1. Ba2HfZrO6 (space group P4/mmm), In_Hf, site fraction 1/4: PBEsol (remark: doubtful) total spin moment ms of the cell 0.468 μ_B, largest single-site spin moment (m_max) 0.022 μ_B